compound  case  method  remark  result
vacuum-separated HfO<sub>2</sub> (001) slab containing 6 cation layers and constructed from the monoclinic structure (space group P21/c)  adsorbate density 2 NH<sub>3</sub>/26 Å² on each face  one-shot HSE06 on r2SCAN+rVV10 orbitals and geometries  not checked against measurements  E<sub>surf</sub> (mean of both faces, relative to the crystal and free NH3 at 0 K) 0.52 J/m^2; ΔE vs. bulk m-phase (P21/c) and free NH<sub>3</sub> at 0 K 142.2 meV per cation; energy of adsorption on the initially bare film, per NH<sub>3</sub> (negative when energetically favoured) -0.904 eV
Zn/Sb co-substituted anatase TiO<sub>2</sub> with 1 Zn and 2 Sb on the Ti sublattice per 8 f.u.  most stable of the configurations tested, unstressed P2 structure, axes as in ideal anatase with a ≤ b, single-domain constant-strain values at 0 K  DFT-PBEsol  the same calculation in r2SCAN+rVV10 missed its lab check  dielectric constant along b between fields of ±1 MV/cm 32.5; ΔP<sub>b</sub> at 1 MV/cm (stiffer polarity) 2.78 μC cm⁻²; ESD at 1 MV/cm along b (stiffer bias polarity) 1.38 J/cm³; P<sub>ind</sub> along b at 1 MV/cm (softer field polarity) 2.80 μC cm⁻²; energy storage density at 1 MV/cm along b, in the softer direction 1.39 J/cm³
free-standing (011) slab of nonpolar orthorhombic (Pbcn) ZrO<sub>2</sub> with 8 cation layers  H<sub>2</sub>O adsorbed on both surfaces at 2 per 38 Å² each, indexed to lattice parameters 5.0, 5.6 and 5.2 Å  PBEsol on r2SCAN+rVV10 geometries  not checked against measurements  bulk energy of the parent phase with respect to monoclinic P21/c bulk 159.5 meV per cation
scission of surface-bound SiH<sub>3</sub>N(CH<sub>3</sub>)<sub>2</sub> into surface-bound N(CH<sub>3</sub>)<sub>2</sub> and SiH<sub>3</sub> on W(110)  -  rev-vdW-DF2  not checked against measurements  Δ<sub>r</sub>E for separately adsorbed species -0.17 eV